ordered ZrPtSTe₁.₅Se₁.₅ (Cm) by r²SCAN (remark: doubtful: it includes the strain energy of another functional's geometry) => energy of mixing ΔE_mix (reference states: ZrPtSSe₃ and ZrPtSTe₃, both in space group Pm) 24.23 meV per atom